Computed values

compound  case  theory  remark  0 K thermochemical limit for the reaction [eV]
gas-phase dissociative electron attachment e⁻ + PCl2(OiPr) → PCl(OiPr) + Cl⁻  -  CCSD(T)//ωB97X-D3(BJ)  not checked against measurements  0.03
gas-phase dissociative electron attachment e⁻ + W(vinyl)F5 → W(vinyl)F4⁻ (rearranged) + F  -  B2GP-PLYP-D3(BJ)//ωB97X-D3(BJ)  not checked against measurements; a ground state's spin is unsure  1.71
gas-phase dissociative ionization e⁻ + MoO(Me-amd) → Mo(Me-amd)⁺ + O + 2 e⁻  Me-amd: N,N'-dimethylacetamidinato  PBE0-D3(BJ)//ωB97X-D3(BJ)  not checked against measurements  12.15
gas-phase ion-pair formation e⁻ + SiMeCl3 → SiMeCl2⁺ + Cl⁻ + e⁻  -  B2GP-PLYP-D3(BJ)//ωB97X-D3(BJ)  not checked against measurements  8.45
gas-phase EI fragmentation pathway SiHClBrI + e⁻ → SiHClBr + I⁺ + 2e⁻  -  B2GP-PLYP-D3(BJ)//ωB97X-D3(BJ)  not checked against measurements  13.35
the gas-phase dissociative electron attachment e⁻ + SiF4(NHMe2) → SiF3(NHMe2)⁻ (as loosely held pieces) + F  -  ωB97M-V//ωB97X-D3(BJ)  not checked against measurements  4.67
GeCl3⁻ formation through loss of neutral NiPr2 in DEA to gaseous GeCl3(NiPr2)  -  PBE0-D3(BJ)//ωB97X-D3(BJ)  not checked against measurements  -0.86
H⁻ + CH3CFCH⁺ ion-pair channel of gas-phase CH3CF=CH2 under electron impact  parent molecule: 2-fluoropropene  B2GP-PLYP-D3(BJ)//ωB97X-D3(BJ)  not checked against measurements  13.35
dissociative electron ionisation of an isolated SiHCl2Br molecule into SiCl2Br⁺, atomic hydrogen and 2 outgoing electrons  -  B2GP-PLYP-D3(BJ)//ωB97X-D3(BJ)  not checked against measurements  11.48
electron-impact ion-pair formation from gas-phase Ru(O2CH) giving Ru⁺ + O2CH⁻  -  CCSD(T)//ωB97X-D3(BJ)  not checked against measurements; an atom's spin-orbit lowering may be too small  7.50
the gas-phase dissociative ionization e⁻ + GeFCl → GeCl + F⁺ + 2 e⁻  -  PBE0-D3(BJ)//ωB97X-D3(BJ)  not checked against measurements  22.73
the gas-phase dissociative electron attachment e⁻ + SiF3Br → SiF2Br⁻ + F  -  r2SCAN-D4//ωB97X-D3(BJ)  not checked against measurements  4.12